DFT results

Within RPBE, the Cl-containing (21-31) twin boundary (TB) in HCP Ru (solute concentration per unit boundary area: 1.07 nm⁻²) (remark: the same calculation in r2SCAN missed its lab check) is found to have a most negative segregation energy among the sites, from the most stable site in bulk Ru (negative = attractive) of -2.21 eV.